dissociation of RuH$_2$(PF$_3$)$_4$* into RuH$_2$(PF$_3$)$_3$* and PF$_3$* on the Al-terminated RuAl(100) slab precovered by C$_2$H$_5$ at 4.3 per nm², in-plane cell area 1.61 nm² / harmonic transition-state theory on r²SCAN+rVV10//rev-vdW-DF2 (remark: the same calculation in rev-vdW-DF2 missed its lab check on clean surfaces' barriers; an adsorbed state may be short-lived; only a state on top of the layer, and a chemisorbed one may have been missed; the barrier may be too high, as the path starts above the reactants' lowest state; may be too fast, as any rise to the separated fragments isn't counted) / decadic logarithm of the forward rate coefficient in s⁻¹ at 200 °C -2.5 / decadic logarithm of the forward rate coefficient in s⁻¹ at 300 °C 0.1 / decadic logarithm of the forward rate coefficient in s⁻¹ at 400 °C 1.9
the reaction NiCl2* → NiCl* + Cl* on Si-terminated NiSi2(111) precovered with 8.7 Cl per nm², 1.15 nm² cell / harmonic transition-state theory on RPBE//rev-vdW-DF2 (remark: the surface itself rearranges; the saddle has no imaginary mode on a rigid slab; the reactant is unbound in this method, so this means little) / decadic logarithm of the forward rate coefficient in s⁻¹ at 200 °C 7.7 / decadic logarithm of the forward rate coefficient in s⁻¹ at 300 °C 8.7 / decadic logarithm of the forward rate coefficient in s⁻¹ at 400 °C 9.4